Simulation summary

crystal, symmetry, functional, result
YbIn2P2, R-3m, DFT-r2SCAN, ρλ product along the least favorable axis 365 ×10⁻¹⁶ Ω m²
tetragonal Bi8Zn3Ba4, No. 115, r²SCAN+rVV10, reflectance at 450 nm 45 %; reflectance at 550 nm 34 %; reflectance at 633 nm 32 %; reflectance at 650 nm 32 %